Computed values

* L-Mg<sub>2</sub>NF: mBJ computed largest gap near E<sub>F</sub> 4.295 eV, computed E<sub>gap</sub> (HOMO-LUMO) 4.295 eV
* Sc3VRu4 [P4/mmm], (110) surface, 10.9 Å film: PBEsol electronic DOS in a window of about ±0.2 eV centered on the Fermi energy 0.677 states/eV per atom
* titanium telluride (TiTe<sub>2</sub>) [R-3m, #166]: HSE12s electronic DOS in a window of about ±0.4 eV centered on the Fermi energy 0.284 states/eV per atom
* TlCdBr3 [Pnma]: HSE06 computed bandgap 3.71 eV
* CoPS [Pca2<sub>1</sub>, #29]: HSE12s (remark: doubtful) directional harmonic mean hole mass ⟨1/m<sub>h</sub>*⟩⁻¹ 0.358 m_e
* CsKSSe [P3m1, #156]: HSE06 mean atomic volume 38.7 Å³/atom
* YCu<sub>4</sub> intermetallic [I4/mmm, #139], (001)-oriented surface, 4.4 Å film: BEEF-vdW vacuum work function 3.46 eV
* CsRb3K2Bi2 [P3m1], neutral K-on-Rb antisite (next to 4 Bi, 1 Cs, 3 K and 3 Rb), 32-atom cell: GW (G0W0@r2SCAN) computed largest gap near E<sub>F</sub> 0.297 eV, computed E<sub>gap</sub> (HOMO-LUMO) 0.297 eV
* NaAg<sub>3</sub>ZrSe<sub>3</sub>S [R3m, #160]: r2SCAN+rVV10 directional harmonic mean hole mass ⟨1/m<sub>h</sub>*⟩⁻¹ 0.652 m_e, formation energy referenced to the P-43m phases of NaAg<sub>3</sub>ZrSe<sub>4</sub> and NaAg<sub>3</sub>ZrS<sub>4</sub> -2.430 meV atom⁻¹
* titanium tin tantalum selenide (TiSnTaSe<sub>6</sub>) [P3m1, #156], lead at the tin position, 1 in 4: vdW-DF3-opt1 electronic DOS in a window of about ±0.4 eV centered on the Fermi energy 0.406 states/eV per atom
* monoclinic NiWO<sub>4</sub>, selenium at the oxygen position (next to 1 Ni and 2 W), 1 in 16: r2SCAN+rVV10 (remark: not the ground state; doubtful: it includes the strain energy of another functional's geometry) energy of substitution 5.18 eV
* magnesium iridium oxide (MgIr<sub>2</sub>O<sub>6</sub>) [P4<sub>2</sub>/mnm, #136]: PBEsol formation energy from the elements -1.28 eV per atom
* La<sub>5</sub>Cu<sub>2</sub>Bi intermetallic [I4/mcm, #140]: r2SCAN+rVV10 electronic DOS in a window of about ±0.4 eV centered on the Fermi energy 1.103 states/eV per atom
* rhodium silver silicide (Rh<sub>2</sub>AgSi) [P4/mmm, #123]: PBEsol Debye temperature derived from elastic moduli 383.4 K
* IrPTe [Pmn21], (010) surface, 4.9 Å film: PBEsol computed bandgap 0.00 eV
* BaCa<sub>3</sub>Pd intermetallic [Pm-3m, #221]: HSE06 electronic DOS in a window of about ±0.4 eV centered on the Fermi energy 0.743 states/eV per atom